* SiH4 adsorbed on F-bearing α-quartz SiO2(0001) (9.7 F per nm²), adsorbed without dissociation, 0.70/nm²: HSE06-D3//r2SCAN+rVV10 (remark: not checked against measurements) adsorbate binding energy E_b (more negative = stronger binding) -0.19 eV
* O3 adsorbed on the amorphous Al2O3 surface carrying 7.2 OH per square nanometre, adsorbed without dissociation, 0.90/nm²: ωB97M-V//r2SCAN+rVV10 (remark: not checked against measurements; one small patch, and a learned potential made the glass; the surface is metastable, as it has a lower form) adsorbate binding energy E_b (more negative = stronger binding) -0.44 eV
* AlHMe2 adsorbed on bare Si(100), with buckled dimers (p(2×2)), adsorbed without dissociation, 0.85/nm²: rev-vdW-DF2//r2SCAN+rVV10 (remark: the same calculation in r2SCAN+rVV10 missed its lab check; counts from the monomer, though the vapour can be largely dimers; at best metastable, as a reacted form is lower in r2SCAN+rVV10) adsorbate binding energy E_b (more negative = stronger binding) -1.25 eV
* Pt(MeCp)Me3 adsorbed on fluorinated monoclinic HfO2(001), with 7.6 bridging F per nm², coverage 0.95 per nm², intact: rev-vdW-DF2//r2SCAN+rVV10 (remark: not checked against measurements; one of several forms of this termination; the surface is metastable, as it has a lower form) adsorbate binding energy E_b (more negative = stronger binding) -0.74 eV
* PH3 adsorbed on hydroxylated wurtzite ZnO(0001), with 5.6 bridging OH per nm², coverage 0.92 per nm², intact: ωB97M-V//r2SCAN+rVV10 (remark: not checked against measurements; the slab has an unscreened polarization field; a bond of the surface opens) adsorbate binding energy E_b (more negative = stronger binding) -0.41 eV
* CH3NC(CH3)NCH2(ads) on RhAl(110) with Al/Rh termination: optB88-vdW//rev-vdW-DF2 (remark: the same calculation in rev-vdW-DF2 missed its lab check) adsorption energy ΔE_ads (exothermic negative) -2.60 eV, formation energy relative to CH4(g), NH3(g) and H2(g) 3.43 eV
* C2H2 adsorbed on the Si-precovered (13.0 nm⁻²), Ni/Si-terminated (111) surface of NiSi, simulation cell of 1.16 nm² in the surface plane: rev-vdW-DF2 (remark: this method missed its lab check on clean surfaces) adsorption energy ΔE_ads (exothermic negative) -2.58 eV, change in E_ads with respect to the pristine surface (positive = less strongly bound) 0.23 eV
* CH3CHNCH3(ads) on Al-terminated CuAl2(001), θ phase: rev-vdW-DF2 (remark: this method missed its lab check) adsorption energy ΔE_ads (exothermic negative) -2.16 eV, formation energy relative to CH4(g), NH3(g) and H2(g) 1.30 eV